Simulation summary

When K2Cu(C2O4)2·4H2O (space group P21/c) is calculated with HSE, the theoretical band gap is 4.25 eV. When Tl3Co2PaO6 (space group C2/m) is calculated with r2SCAN+U, the theoretical band gap is 0.74 eV. When RbCoPu2S4 (space group Cmcm) is calculated with r²SCAN, the mean Bader charge (Rb) is 0.81 e, the mean Bader charge (Co) is 0.64 e, the mean Bader charge (Pu) is 1.76 e and the mean Bader charge (S) is -1.24 e. When Na3Pb2NpSe6 (space group C2/m) is calculated with r2SCAN+rVV10, the magnetisation is 0.089 T and the spin polarisation at Fermi level is -15 %. When LiTlNbCl6 (space group P-31c) is calculated with r2SCAN+rVV10, the sizes of spin moments (with spin-orbit coupling, Nb) is 0.64 μB and the net spin moment (with spin-orbit coupling) is 1.00 μB per formula unit. We ran r2SCAN+rVV10 shifted to the HSE06 gap on FrBaTaS4 (space group P21/m) and found that its refractive index at 589 nm (at 32° from c) is 2.20, its refractive index at 589 nm (along b) is 2.24 and its refractive index at 589 nm (at 12° from a) is 2.28. When Sc2Ta (space group C2/m) is calculated with r²SCAN, the states at Fermi level with spin-orbit coupling is 0.82 per eV per atom and the cohesive energy with spin-orbit coupling is 5.06 eV/atom. When Sc2Ru5B4 (space group Pbam) is calculated with r²SCAN, the absorption of a small sphere in water (400 to 700 nm) is 7.4 μm²/μm³ and the absorption of a small sphere in water (700 to 1350 nm) is 2.7 μm²/μm³.